DFT results

| Formula | Symmetry | System | Theory | Remark | Result |
|---|---|---|---|---|---|
| aqueous-phase reaction of GeH3-OH with HF and H3O⁺ that breaks the Ge–O bond | - | 3 additional explicit water molecules, 1 M preassociated etchant, associative pathway | PBE0-D3(BJ)/SMD//B3LYP-D4 | this method missed its lab check; the change with temperature is unreliable; rough, as its top isn't a saddle | log10 of the pseudo-first-order Eyring rate constant per bond in s⁻¹ at 80 °C and 1 mol/L preassociated etchant 9.1 |
| OsZrGe | P-62m | structure optimized with r2SCAN | r2SCAN + SOC | - | Fermi velocity averaged over the Fermi surface 5.04 ×10⁵ m/s |
| polar orthorhombic (Pca21) HfO2 with La on 18.8% of the cation sites and compensating vacancies on 4.69% of the O sites | - | stress-free, one quasi-random Hf26La6O61 cell, single domain, axis 1 the long one and 3 along the polarization as counted from fluorite | LDA | not checked against measurements; the polar phase is strongly distorted | e33 piezoelectric coefficient -0.77 C/m2; e31 piezoelectric coefficient -0.65 C/m2; e32 piezoelectric coefficient -0.49 C/m2; e15 piezoelectric coefficient 0.10 C/m2; e24 piezoelectric coefficient 0.44 C/m2 |
| GaN:Nd (16.7 cat%), layered hexagonal structure with the layers fixed flat | - | fully relaxed, single Ga40Nd8N48 SQS | PBEsol | not checked against measurements | a lattice parameter 3.440 Å; lattice parameter c 4.883 Å |
| formation of Si(OH)3(OC(O)(CH3)) and Si(OH)4 from Si(OH)3(OSi(OH)3) and CH3COOH in water | - | pure water as a continuum only, non-dissociated solutes at 1 mol/L | PBE0-D3(BJ)/SMD//B3LYP-D4 | checked against only a few measurements | ΔrG(25 °C) 25.1 kJ mol⁻¹ |
| monoclinic HfO2 | P21/c | Ti on Hf's site, charge +1, spin 1/2, about C1 symmetry, nucleus: O with 3 Hf at 2.03 to 2.15 Å, 2.73 Å from the atom with the most spin | PBEsol on HSE06 geometries | - | a_iso(¹⁷O) -5.36 MHz; ¹⁷O dipolar hyperfine coupling T (A∥ = a_iso + 2T) -9.99 MHz; ¹⁷O quadrupolar coupling constant CQ 0.95 MHz; net unpaired spin inside the atomic Voronoi polyhedron 0.063 electrons |
| indium gallium oxide (amorphous, 1 In per 2 Ga) | - | Ga atom (with a share of the trapped electrons; neighbours O at 1.87, 1.89 and 1.93 Å; nearest metal In at 2.69 Å; 4.56 Å from the defect) at interstitial H (charge -1; as a hydroxyl; nearest metals Ga at 2.5 Å, In at 2.6 Å, Ga at 2.6 Å, In at 2.8 Å and Ga at 2.9 Å) | r2SCAN | such values missed their lab check; a learned potential made the glass; metals trap two of the electrons, and in HSE06 such forms are almost never as stable as charge +1; includes a lasting rearrangement of the glass | NQCC C_Q for Ga-71 13.2 MHz; ηQ 0.68 |
| surface step Ni(CH3)Cl* + H* → NiCl* + CH4* on the Al/Ni-terminated (110) face of NiAl | - | - | harmonic transition-state theory on rev-vdW-DF2 | this method missed its lab check on barriers; the saddle is only one stage's, and another may be higher; DFT didn't follow the whole path | log10 of the forward rate constant in site⁻¹ s⁻¹ at 200 °C and unit coverages 8.3; log10 of the forward rate constant in site⁻¹ s⁻¹ at 300 °C and unit coverages 9.1; log10 of the forward rate constant in site⁻¹ s⁻¹ at 400 °C and unit coverages 9.7; base-10 logarithm of the per-site reverse rate constant in s⁻¹ at 300 °C and unit coverages 5.9 |
| amorphous 2:1:1 indium-gallium-zinc oxide | - | O atom (bonded to 1 In, 1 Ga and 2 Zn; 3.37 Å from the defect) at interstitial H (charge -1; as a hydroxyl; nearest metals Ga at 2.3 Å, Zn at 2.5 Å, In at 2.7 Å, In at 2.8 Å and Zn at 2.8 Å) | r2SCAN | not checked against measurements; a learned potential made the glass; it may ionize in a larger cell; metals trap two of the electrons, and in HSE06 such forms are almost never as stable as charge +1; includes a lasting rearrangement of the glass; without the cell's charged background, about 0.2 eV higher per unit of positive charge; with the core hole its sign may differ | initial-state chemical shift of the O 1s binding energy from its mean in the defect-free film -0.05 eV; initial-state O 1s core-level shift (CLS) from the same atom's binding energy in the pristine structure 0.13 eV |
| Ni at the coincidence interface of Rh(111) with Ti-terminated TiN(111) | - | one solute atom per 1.00 nm², matched at 16:13 surface cells, rotated by 13.9°, TiN strained by -0.4% and -0.4% | r2SCAN | not checked against measurements; an idealized interface, with no sites tried inside the TiN; the conductor would break within itself first | ΔE_seg (free surface) for a solute moving from a bulk Rh substitutional site onto the TiN fracture surface, negative if bound 0.07 eV |
| the second transition state in the aqueous cleavage of the Si-O bond of Si(CH2CH2CF3)(OH)2-OSiH3 (a cluster model of a low-k film or a silane's monolayer) by F⁻ | - | 3 further explicit waters, etchant at 1 mol/L, associative path; at this point: Si-O breaks | B3LYP-D4/C-PCM | - | Si-O bond distance (bond to the leaving group) 2.313 Å; imaginary frequency (absolute value) 166 cm^-1 |
| cyclo[CH(SiH2)CHCHCHCH] adsorbed on Ni/Si-terminated NiSi(010) (axes b < a < c) | - | - | rev-vdW-DF2 | - | longest C–C bond in the adsorbed species 1.55 Å |
| Si(OEt)4 adsorbed on fluorinated α-Al2O3(0001), with 15.3 bridging F per nm² | - | coverage 0.73 per nm², intact | rev-vdW-DF2//r2SCAN+rVV10 | not checked against measurements | Ead (negative values indicate attraction to the surface) -0.58 eV |
| CH2C(O)CHC(CH2)O* → CH2C(O)CHC(CH)O* + H* on Ru(0001) | - | - | rev-vdW-DF2 | this method missed its lab check | forward activation barrier from the adsorbed reactant 0.96 eV |
| organosilicate glass (SiCOH) with one methyl group to each Si (modelled as Si22C22O33H66) | - | reaction Si-CH3 + HF → Si-F + CH4 of one molecule with one Si-CH3 bond, at one 1.84 Å bond picked as typical, with the attacked Si bonded to 3 O and 1 C, and the leaving C to 3 H and 1 Si at angles of 110°, 111° and 113° to the bond, in the product | r2SCAN+rVV10 | the glass is a bond-switching model | d(Si–F) between the attacked atom and the F from the molecule 1.59 Å |
| wurtzite Ga0.75Sc0.25N containing 50 at.% aluminum relative to total cations | - | stress-free, single Al24Sc12Ga12N48 special quasirandom structure, collective polarization reversal through the hexagonal-BN-like intermediate | PBEsol | - | spontaneous polarization Ps (half the switched charge along c) 118.3 μC/cm² |